According to optB88-vdW//r²SCAN+rVV10, an inhibitor layer of pyridine (bound by pyridine → C5H4N* + ½ H2) on bare Cu(111) (1.48 nm² cell) (remark: r2SCAN+rVV10 missed its lab check on layers' densities and losses) has a stepwise reaction energy per added molecule for a coverage increase from 0 to 0.7 molecules/nm² of -0.22 eV, a stepwise reaction energy per added molecule for a coverage increase from 0.7 to 1.3 molecules/nm² of -0.26 eV, a stepwise reaction energy per added molecule for a coverage increase from 1.3 to 2 molecules/nm² of -0.25 eV, a stepwise reaction energy per added molecule for a coverage increase from 2 to 2.7 molecules/nm² of -0.12 eV, a stepwise reaction energy per added molecule for a coverage increase from 2.7 to 3.4 molecules/nm² of -0.14 eV and a stepwise reaction energy per added molecule for a coverage increase from 3.4 to 4 molecules/nm² of -0.21 eV.